Simulation summary

B2 MnPd (Pm-3m) was studied in GGA-PBEsol (remark: not the ground state; doubtful), where its mean Fermi velocity equals 4.894 10⁵ m/s. Within vdW-DF-cx, Ir3Li (P4/mmm) is found to have a mean Fermi velocity of 4.684 10⁵ m/s. ZrRuZn₂ (P4/mmm) (on the lattice of ZrRuAu2) was studied in GGA-PBEsol (remark: doubtful), where its mean Fermi velocity equals 4.245 10⁵ m/s. Within LDA, ScAgSn2 (P4/mmm) (remark: doubtful) is found to have a mean Fermi velocity of 5.596 10⁵ m/s.